Calculated properties

1. an In vacancy with added 2 H near the interface of amorphous HfO2 on amorphous In3GaZn2O8, 3.2 Å into the amorphous In3GaZn2O8 from interface 1: HSE (remark: one site in one model; shallow levels aren't counted; the passivant doesn't stay bonded at the defect; includes a wider rearrangement of the stack) stable charge state q at EF = EV (amorphous In3GaZn2O8) 3 e, stable defect charge for the Fermi level at the bottom of the conduction band of amorphous In3GaZn2O8 -1 e
2. V_O with 2 added H near the a-Al2O3/a-In3GaZn2O8 interface, 6.7 Å into the amorphous In3GaZn2O8 from interface 2: HISS (remark: one site in one model; shallow levels aren't counted; the passivant doesn't stay bonded at the defect; the defect moves or rebonds away from this site) stable charge state q at EF = EV (amorphous In3GaZn2O8) 4 e, stable defect charge for the Fermi level at the bottom of the conduction band of amorphous In3GaZn2O8 2 e